Computed values

Calculations on an O atom (bonded to 3 Ga at 1.85 to 2.03 Å) in a-InGaZnO (In:Ga:Zn = 1:2:1) (pristine, quenched model 1) with r2SCAN with semicore states (remark: such values missed their lab check; a learned potential made the glass) yield a ¹⁷O QCC (C_Q) of 5.10 MHz. Calculations on an O atom (bonded to 3 In and 1 Ga at 1.85 to 2.42 Å) in amorphous ternary oxide containing indium and gallium in a mole ratio of 1 to 1 (pristine, quenched model 3) with HSE06 on r2SCAN geometries (remark: such values missed their lab check; a learned potential made the glass) yield a ¹⁷O QCC (C_Q) of 2.95 MHz. Calculations on an O atom (bonded to 2 In and 2 Zn; 3.85 Å from the defect) at an O vacancy holding one H (charge -1; as H on metal; the missing O was bonded to 3 In and 1 Zn; nearest metals Zn at 1.8 Å, In at 1.8 Å, In at 2.2 Å, Zn at 2.9 Å and In at 3.2 Å) in amorphous ternary oxide containing indium and zinc in a mole ratio of 2 to 1 with HSE06 on r2SCAN geometries (remark: such values missed their lab check; a learned potential made the glass; it may ionize in a larger cell; metals trap two of the electrons, and in HSE06 such forms are almost never as stable as charge +1) yield a ¹⁷O QCC (C_Q) of 2.33 MHz. With r²SCAN, we obtain for an O atom (bonded to 1 In, 1 Ga and 1 Zn; 2.89 Å from the defect) at an O vacancy (charge 0; the missing O was bonded to 1 In, 1 Ga and 1 Zn; nearest metals Ga at 1.6 Å, In at 2.4 Å, Zn at 2.5 Å, Zn at 2.8 Å and In at 3.0 Å) in amorphous InGaZnO₄ generated with a cooling rate of 270 K/ps (remark: such values missed their lab check; a learned potential made the glass; it may ionize in a larger cell) a ¹⁷O QCC (C_Q) of 5.71 MHz and a ηQ of 0.26. Calculations on an O atom (bonded to 3 In and 1 Zn; 3.91 Å from the defect) at interstitial H (charge -1; as H on metal; nearest metals In at 1.9 Å, In at 1.9 Å, Ga at 2.7 Å, Zn at 3.0 Å and Zn at 3.0 Å) in a-InGaZnO (In:Ga:Zn = 3:1:1) with r²SCAN (remark: such values missed their lab check; a learned potential made the glass; usually not the lowest form at this charge; includes a lasting rearrangement of the glass) yield a ¹⁷O QCC (C_Q) of 2.47 MHz and a ηQ of 0.57. With HSE06 on r2SCAN geometries, we obtain for an O atom (bonded to 3 In and 1 Zn at 1.94 to 2.29 Å) in a-InGaZnO (In:Ga:Zn = 5:1:6) (pristine, quenched model 1) (remark: such values missed their lab check; a learned potential made the glass) a ¹⁷O QCC (C_Q) of 2.05 MHz. Calculations on an O atom (bonded to 2 In and 1 Ga at 1.85 to 2.18 Å) in a-InGaZnO (In:Ga:Zn = 3:2:1) (pristine, quenched model 2) with r²SCAN (remark: such values missed their lab check; a learned potential made the glass) yield a ¹⁷O QCC (C_Q) of 5.45 MHz and a ηQ of 0.19. With r2SCAN with semicore states, we obtain for an O atom (bonded to 4 In at 2.12 to 2.27 Å) in amorphous ternary oxide containing indium and zinc in a mole ratio of 5 to 1 (pristine, quenched model 2) (remark: such values missed their lab check; a learned potential made the glass) a ¹⁷O QCC (C_Q) of -2.15 MHz. Calculations on an O atom (bonded to 2 Ga and 1 Zn; 2.86 Å from the defect) at an O vacancy holding two H (charge 0; as two H on metals; the missing O was bonded to 3 Ga; nearest metals Ga at 1.6 Å, Ga at 2.2 Å, Ga at 3.1 Å, Zn at 3.2 Å and Ga at 3.3 Å) in amorphous Ga-Zn oxide (Ga:Zn = 2:1) with LAK on r2SCAN geometries (remark: such values missed their lab check; a learned potential made the glass) yield a ¹⁷O QCC (C_Q) of 5.49 MHz. Calculations on an O atom (bonded to 3 Ga; 3.10 Å from the defect) at interstitial H (charge -1; as H on metal; nearest metals Ga at 1.7 Å, Ga at 1.8 Å, Ga at 2.6 Å, Ga at 3.2 Å and Ga at 3.4 Å) in amorphous Ga2O3 with LAK on r2SCAN geometries (remark: such values missed their lab check; a learned potential made the glass; usually not the lowest form at this charge) yield a ¹⁷O QCC (C_Q) of 4.39 MHz. Calculations on an O atom (neighbours Ga at 1.85 Å (which has 4 O), Zn at 1.90 Å (4 O), Zn at 1.92 Å (4 O), In at 2.63 Å (4 O); 3.37 Å from the defect) at an O vacancy holding one H (charge -1; as H on metal; the missing O was bonded to 2 In and 1 Ga; nearest metals In at 1.4 Å, In at 1.8 Å, Ga at 2.3 Å, Zn at 3.4 Å and Zn at 3.4 Å) in a-InGaZnO (In:Ga:Zn = 1:3:2) with LAK on r2SCAN geometries (remark: such values missed their lab check; a learned potential made the glass; metals trap two of the electrons, and in HSE06 such forms are almost never as stable as charge +1) yield a ¹⁷O QCC (C_Q) of 3.55 MHz and a ηQ of 0.68. With r²SCAN, we obtain for an O atom (bonded to 2 In, 1 Ga and 1 Zn; 2.39 Å from the defect) at an O vacancy holding one H (charge +1; as H on metal; the missing O was bonded to 1 In, 1 Ga and 1 Zn; nearest metals Ga at 1.6 Å, In at 2.1 Å, Zn at 2.4 Å, Zn at 3.2 Å and Zn at 3.3 Å) in a-InGaZnO (In:Ga:Zn = 1:1:2) (remark: such values missed their lab check; a learned potential made the glass) a ¹⁷O QCC (C_Q) of -3.46 MHz and a ηQ of 0.66.